formula & space group & functional & remark & longitudinal wave speed c$_L$ in a polycrystal [km/s] & polycrystalline transverse sound velocity [km/s] & Debye temperature from elastic constants [K] \\
\hline
As4 Ga3 In2 P1 & Cm & GGA-PBEsol & - & 4.638 & 2.625 & 300.6 \\
lead strontium oxide Pb$_3$SrO$_4$ & Pm$\bar{3}$m & GGA-PBEsol & - & 4.107 & 2.165 & 279.1 \\
Al1 As4 Ga4 In1 P2 & C222 & PET-OMat-S+D3(BJ) (machine-learned potential) & - & 5.000 & 2.813 & 328.6 \\
Eu-Ir-Cu-Zn compound EuIrCuZn & R3m & r²SCAN & - & 3.407 & 1.805 & 221.6 \\
indium gallium nitride In$_3$GaN$_4$ & P$\bar{4}$3m & r²SCAN & - & 5.964 & 3.130 & 427.3 \\
iridium aluminum boride Ir$_6$Al$_2$B & Fm$\bar{3}$m & PET-MAD-S 1.6 (machine-learned potential) & - & 5.126 & 2.722 & 379.6 \\
C1 N1 Nb3 Ta1 & Imm2 & GGA-PBEsol & - & 5.822 & 2.931 & 409.2 \\
Ba-Sr-Ca-Mg compound Ba$_2$SrCa$_7$Mg$_2$ & I4mm & GGA-PBEsol & - & 3.447 & 1.900 & 182.7 \\
Cl1 Fr2 I5 Mn1 & I4mm & GGA-PBEsol & - & 1.766 & 0.986 & 96.35 \\
cesium hexafluoroiodate(V) & R$\bar{3}$m & GGA-PBEsol & doubtful: two programs disagree under PBEsol & 1.816 & 0.880 & 106.8 \\
Sr-Au compound SrAu$_2$ & Fd$\bar{3}$m & SevenNet-l3i5 (machine-learned potential) & - & 2.709 & 1.093 & 128.4 \\
Cd2 Ga1 Na1 S1 Se3 & Cm & GGA-PBEsol & - & 3.625 & 1.675 & 188.8 \\